Computed values

According to GGA-PBEsol, Ag substituting for Pd in Sc4RhPd2Ga in R-3m (1 in 8) has a N(E) within ~0.4 eV of E_F of 0.640 states/eV per atom.